Computed values

TiPt2Se5Te (Cm); rVV10; average DOS within approximately ±0.2 eV of the Fermi level: 0.221 states/eV per atom; GH: 13.03 GPa; VRH Young's modulus: 35.00 GPa; Hill-averaged Poisson ratio: 0.343
HfNbCr4 (F-43m); PBEsol; average DOS within approximately ±0.2 eV of the Fermi level: 0.632 states/eV per atom
NbZr2TiN4 (Pmm2), using the HfZr2TiN4 cell parameters; HSE06; average DOS within approximately ±0.2 eV of the Fermi level: 0.324 states/eV per atom
CGe2Si2 (R3m); HSE06; average DOS within approximately ±0.2 eV of the Fermi level: 0.080 states/eV per atom
NiAuAl2 (P3m1); PBEsol; average DOS within approximately ±0.2 eV of the Fermi level: 0.427 states/eV per atom; Fermi-surface average of vF: 5.950 10⁵ m/s; GH: 35.18 GPa; VRH Young's modulus: 96.67 GPa; C11: 158.9 GPa; C12: 105.6 GPa
CoPdNi4 (P3m1); SCAN+rVV10; average DOS within approximately ±0.2 eV of the Fermi level: 0.879 states/eV per atom; electron spin polarization in an energy window around EF: -64.78 %; highest spin moment of any atom: 1.985 μB
AgY2Sc (P4/mmm); r2SCAN; average DOS within approximately ±0.2 eV of the Fermi level: 1.457 states/eV per atom; Fermi-surface average of vF: 2.367 10⁵ m/s; free-carrier plasma energy averaged over all directions: 3.342 eV; in-plane Drude plasma frequency: 3.627 eV; c-axis unscreened plasma energy: 2.681 eV; direction-averaged resistivity scaling figure of merit (ρ0λ): 13.18 10⁻¹⁶ Ω m²
Mo3Al2Cu3 (P-4m2); WC; average DOS within approximately ±0.2 eV of the Fermi level: 0.616 states/eV per atom
YPb2 (Cmcm); LDA; average DOS within approximately ±0.2 eV of the Fermi level: 0.498 states/eV per atom
SrAg5Cd (I-4m2), on the lattice of SrAg5In; SCAN; average DOS within approximately ±0.2 eV of the Fermi level: 0.383 states/eV per atom
BaPdAu2 (R-3m); PBEsol; average DOS within approximately ±0.2 eV of the Fermi level: 0.488 states/eV per atom; Fermi-surface average of vF: 6.187 10⁵ m/s; GH: 23.09 GPa; VRH Young's modulus: 61.55 GPa; C11: 138.9 GPa; C12: 61.78 GPa
cobalt cyanamide (CoCN2) (P63/mmc), under biaxial strain of -3% in the (0001) plane; r²SCAN+rVV10; average DOS within approximately ±0.2 eV of the Fermi level: 0.317 states/eV per atom; ΔE vs. the undeformed cell: 13.93 meV/atom; average in-plane stress (tensile positive): -8.748 GPa